Crystal; Symmetry; Theory; Energy separation between the two highest valence bands [eV]
CsInPo2; I4/mcm, No. 140; r2SCAN+rVV10; 0.00
K3Tl(SeO3)2; P-3, No. 147; r²SCAN; 0.95
Fr2NiPo2; Immm, No. 71; r2SCAN+rVV10; 0.30
AcOAt; P4/nmm; r2SCAN+rVV10; 0.00
CaInP; P3m1; r2SCAN+rVV10; 1.27
Ba4CaZr5O15; I-42m; r²SCAN; 0.00
RbPd2S3; R-3m; r²SCAN; 0.00
Cs2NaTlAs2; Ibam; r2SCAN+rVV10; 0.11